Compound; System; Theory; Remark; log10 of the net rate per site in s⁻¹ at 150 °C, for this reaction in the absence of competing ones; log10 of the net rate per site in s⁻¹ at 250 °C, for this reaction in the absence of competing ones; log10 of the net rate per site in s⁻¹ at 350 °C, for this reaction in the absence of competing ones; log10 of the net rate per site in s⁻¹ at 450 °C, for this reaction in the absence of competing ones
amorphous SiO₂ with a surface F density of 4.1 nm⁻²; reaction MoCl5 → MoCl4* + Cl* (opening one of the surface's Si-O bonds), in-plane cell area 1.45 nm², pressure of the gas 10 Pa; transition-state theory on rev-vdW-DF2//r2SCAN+rVV10; "this method missed its lab check on sticking probabilities; one patch of a glass that a learned potential made; the product can fall back, so it assumes a further step that takes 1 s; the slab has a lower form; with estimated vibrations"; -10.7; -11.0; -11.6; -11.9